{"compound": "PbCdSSe (11-20) surface", "space_group": "R3m", "system": "slab thickness = 6.1 Å", "method": "HSE06@PBE", "theoretical E_gap [eV]": 2.73}